First-principles data

Calculations on gaseous SF5 (name: sulfur pentafluoride) with ωB97M-V//ωB97X-D3(BJ) yield a weight of F-centered 2p orbitals in the relaxed anion's excess-electron orbital of 57 %, a weight of S-centered 3s orbitals in the relaxed anion's excess-electron orbital of 21 %, a weight of S-centered 3p orbitals in the relaxed anion's excess-electron orbital of 18 % and a r_rms of the extra electron's orbital in the relaxed anion of 1.6 Å. With ωB97M-V//ωB97X-D3(BJ), we obtain for gaseous PbF3 (name: lead trifluoride) a weight of F-centered 2p orbitals in the relaxed anion's excess-electron orbital of 52 %, a weight of Pb-centered 6s orbitals in the relaxed anion's excess-electron orbital of 32 %, a weight of Pb-centered 6p orbitals in the relaxed anion's excess-electron orbital of 13 % and a r_rms of the extra electron's orbital in the relaxed anion of 2.0 Å. Calculations on gaseous IF7 (name: iodine heptafluoride) with ωB97M-V//ωB97X-D3(BJ) yield a weight of F-centered 2p orbitals in the relaxed anion's excess-electron orbital of 68 %, a weight of I-centered 5s orbitals in the relaxed anion's excess-electron orbital of 29 % and a r_rms of the extra electron's orbital in the relaxed anion of 1.9 Å. Calculations on gaseous ClF4 (name: chlorine tetrafluoride) with ωB97M-V//ωB97X-D3(BJ) yield a weight of F-centered 2p orbitals in the relaxed anion's excess-electron orbital of 81 %, a weight of Cl-centered 3s orbitals in the relaxed anion's excess-electron orbital of 16 % and a r_rms of the extra electron's orbital in the relaxed anion of 1.9 Å. With ωB97M-V//ωB97X-D3(BJ), we obtain for gaseous ClF5 (name: chlorine pentafluoride) a weight of F-centered 2p orbitals in the relaxed anion's excess-electron orbital of 81 %, a weight of Cl-centered 3p orbitals in the relaxed anion's excess-electron orbital of 16 % and a r_rms of the extra electron's orbital in the relaxed anion of 1.3 Å. With ωB97M-V//ωB97X-D3(BJ), we obtain for gaseous SOF3 (name: trifluorooxosulfur) a weight of F-centered 2p orbitals in the relaxed anion's excess-electron orbital of 47 %, a weight of O-centered 2p orbitals in the relaxed anion's excess-electron orbital of 18 %, a weight of S-centered 3s orbitals in the relaxed anion's excess-electron orbital of 16 %, a weight of S-centered 3p orbitals in the relaxed anion's excess-electron orbital of 15 % and a r_rms of the extra electron's orbital in the relaxed anion of 1.7 Å.